Computed values

amorphous Si2N2O, reaction Si-O + H2O → Si-OH + H-O of one molecule with one Si-O bond, at one 1.63 Å bond picked for a low transition state, with the attacked Si bonded to 3 O and 1 N, and the leaving O to 2 Si at an angle of 122° to the bond by r²SCAN on r²SCAN+rVV10 geometries (remark: not checked against measurements; a learned potential made the glass) → reactant complex energy with respect to the isolated molecule and the empty glass -0.43 eV
a-InGaZnO4 at a low density of 5.24 g/cm³, Ga atom (bonded to 5 O; 3.97 Å from the defect) at an O vacancy holding one H (charge +1; as H on metal; the missing O was bonded to 2 In and 1 Ga; nearest metals In at 2.0 Å, Ga at 2.0 Å, In at 2.1 Å, Ga at 3.0 Å and In at 3.5 Å) by DFT-r2SCAN (remark: not checked against measurements; a learned potential made the glass; without the cell's charged background, about 0.2 eV higher per unit of positive charge; with the core hole its sign may differ) → initial-state Ga 1s binding energy relative to the average for gallium in the defect-free film -0.36 eV, Ga 1s BE shift (initial state only, same atom, defective minus pristine) 0.01 eV
W vacancy on Si-terminated W5Si3-type W5Si3(100), bulk-truncated surface, most stable termination by RPBE (remark: the same calculation in r2SCAN missed its lab check on pure metals' adatoms; may not be converged with the cell's size; uses lower magnetic states in which it wasn't relaxed) → migration energy along [001] 1.50 eV, sum of formation and migration energies for diffusion along [001], stoichiometric composition at 300 °C 1.95 eV
gaseous Si(NCO)3, name: tris(isocyanato)silicon by ωB97X-D3(BJ) → distance from central Si to ligand N 1.705 Å, N–Si–N angle 108 °
the reaction Co(Me-amd)2(g) + 4/3 AlH(CH3)2(g) → CoAl(s) + 1/3 AlH2(Me-amd)(g) + 5/3 CH3CN(g) + 13/6 C2H4(g) + 5/3 HCN(g) + 25/6 H2(g), Me-amd: N,N'-dimethylacetamidinate by ωB97M-V with measured sublimation enthalpies and rev-vdW-DF2's formation energy of the solid (remark: this method missed its lab check) → ΔHr at 298 K 2.27 eV
Ni2YGe2 (I4/mmm), (101)-oriented single crystal, current in the (101) plane at 90° to [010], completely diffuse boundary scattering at the surfaces by r²SCAN + a Boltzmann size-effect model (remark: not checked against measurements; its bulk resistivity comes from a calculation that missed its lab check) → 295 K resistivity of a 5 nm-thick film 27.3 μΩ cm, 295 K resistivity of a 10 nm-thick film 22.0 μΩ cm, 295 K resistivity of a 20 nm-thick film 19.5 μΩ cm
CH2NH* → CH2* + NH* on the Sc/Si-terminated ScSi(010) surface (lattice parameters c < a < b) by rev-vdW-DF2 (remark: not checked against measurements; the program warned about an electronic state) → reaction energy for separately adsorbed reactants and products 0.01 eV
α-cristobalite SiO2(101) with 4.9 single silanols per nm², reaction Hf-O-H* + TiCl4 → Hf-O-TiCl3* + HCl (next cycle's ligand exchange; following O-H* + HfCl4 → O-HfCl3* + HCl and then O-HfCl3* + H2O → O-HfCl2(OH)* + HCl and then O-HfCl2(OH)* + H2O → O-HfCl(OH)2* + HCl and then O-HfCl(OH)2* + H2O → O-Hf(OH)3* + HCl; the grafted Hf is bonded to one O and one OH of the surface), 1.63 nm² cell by transition-state theory on rev-vdW-DF2//r²SCAN+rVV10 (remark: r2SCAN+rVV10 missed its lab check on barriers; a lower path may exist; other bonds change too; the products lie above the transition state) → base-10 logarithm of the per-site rate (s⁻¹, per free site) of barrier crossing from the gas at 1 Torr and 100 °C 3.7, base-10 logarithm of the per-site rate (s⁻¹, per free site) of barrier crossing from the gas at 1 Torr and 200 °C 3.1, base-10 logarithm of the per-site rate (s⁻¹, per free site) of barrier crossing from the gas at 1 Torr and 300 °C 2.7, base-10 logarithm of the per-site rate (s⁻¹, per free site) of barrier crossing from the gas at 1 Torr and 400 °C 2.5
gas-phase dissociative ionization e⁻ + BBr3(OMe2) → BBr2(OMe2)⁺ + Br + 2 e⁻ by PBE0-D3(BJ)//ωB97X-D3(BJ) (remark: not checked against measurements) → thermochemical threshold Eth(0 K) 9.40 eV
an intermediate of the gas-phase ligand exchange IrF6 + Zn(C2H5)2 → Ir(C2H5)F5 + Zn(C2H5)F, quartet, whose only reacting bonds are the old Ir-F and the new Zn-F by ωB97X-D3(BJ) → r_Ir–F (bond cleaved in the reaction) 1.98 Å, Ir-F Mayer bond order (bond broken by the reaction) 0.48, r_Zn–C (bond cleaved in the reaction) 3.83 Å, Zn-C Mayer bond order (bond broken by the reaction) 0.00, r(Ir–C) for the bond made in the reaction 4.32 Å, Mayer bond order of the Ir–C bond formed in the reaction 0.00
NH3* + O* → NH2* + OH* on Ni(111) by optB88-vdW//rev-vdW-DF2 (remark: not checked against measurements) → reaction energy for separately adsorbed reactants and products 0.25 eV
bare Si(100) in the p(2×2) buckled-dimer reconstruction, Ge2H6 adsorbed, slab cell with a surface area of 1.18 nm² by transition-state theory on HSE06-D3(BJ)//r²SCAN+rVV10 (remark: not checked against measurements) → Arrhenius activation energy of molecular desorption at 250 °C 0.83 eV, log10 of the molecular desorption rate constant in s⁻¹ at 150 °C 6.1, log10 of the molecular desorption rate constant in s⁻¹ at 250 °C 8.1, log10 of the molecular desorption rate constant in s⁻¹ at 350 °C 9.3, log10 of the molecular desorption rate constant in s⁻¹ at 450 °C 10.2
the gas-phase dissociative ionization e⁻ + HNEtMe → C2H5 + NHMe⁺ (rearranged) + 2 e⁻, parent molecule: ethylmethylamine by PBE0-D3(BJ)//ωB97X-D3(BJ) → thermochemical threshold Eth(0 K) 9.41 eV
freestanding (101)-oriented ZrO2 thin film 8 cation layers thick, cut from the ferroelectric orthorhombic Pca2_1 phase, polar axis along c, 5 H2O adsorbed on each surface per 37 Å² cell by r²SCAN+rVV10 (remark: not checked against measurements; it may have no barrier to the lower form; only metastable) → effective co-ordination number of cation layer 7, counting inwards from the face with positive bound polarisation charge 6.7, effective co-ordination number of cation layer 8, counting inwards from the face with positive bound polarisation charge 6.6
TiAl3 (I4/mmm), hydrogen in an interstitial position, tetragonal D0_22-ordered, space group I4/mmm (No. 139) by DFT-r2SCAN (remark: not checked against measurements) → defect formation energy relative to the lowest-energy H site at the Al-rich limit where a native defect becomes spontaneous 0.00 eV, defect formation energy relative to the lowest-energy H site at the Ti-rich limit where a native defect becomes spontaneous 0.00 eV, ΔEf relative to the most stable H site (midpoint chemical potentials) 0.00 eV
HfSiO4 (I41/amd), vacancy of O, net spin 1 μB at charge +1 and 0 μB at charge 0 by HSE06 + one-dimensional multiphonon theory (remark: one charge is never the lowest (negative U); other routes probably dominate; such values missed their lab check badly, and real capture can be far faster) → direct multiphonon hole capture cross-section at 300 K, charge state 0 8.9e-24 cm², direct multiphonon hole capture cross-section at 150 K, charge state 0 1.5e-24 cm², direct multiphonon hole capture cross-section at 450 K, charge state 0 5.2e-23 cm², hole trapping coefficient at 300 K via direct multiphonon emission, trap charge state 0 prior to capture 5.5e-17 cm³/s, apparent activation energy Eσ for hole capture at charge 0, from the cross-section near 300 K 0.10 eV